crystal	case	functional	remark	binding energy Eb of the hafnium 4f7/2 level with respect to the vacuum level of the surface without adsorbates (calibrated to one measured line) [eV]
fluorinated (1̄11) facet of m-HfO₂ (θ_F = 18.3 nm⁻²)	surface Hf atom (bonded to 4 F and O, and to 2 N of the adsorbate; 0.4 Å above the adsorbate-free surface's top heavy atom) beside intact adsorbed Ta(NMe2)5, coverage = 0.76/nm2	HSE06 ΔSCF on r2SCAN+rVV10 geometries	its lab check passed, but had no case like this; the surface is metastable, as it has a lower form; its calibration, in a metal, may not carry over; a bond of the surface opens; less sure for a transition metal in a compound	24.66